DFT results

reduced-density amorphous InGaZnO$_{4}$ (ρ = 5.53 g cm⁻³), In atom (bonded to 5 O; 3.25 Å from the defect) at interstitial H (charge -1; as H on metal; nearest metals Zn at 1.6 Å, Zn at 1.7 Å, Zn at 2.9 Å, Zn at 3.1 Å and In at 3.3 Å) / HSE06 on r2SCAN geometries (remark: such values missed their lab check, which had only other elements; a learned potential made the glass; usually not the lowest form at this charge) / ¹¹⁵In quadrupolar coupling constant C_Q: 150 MHz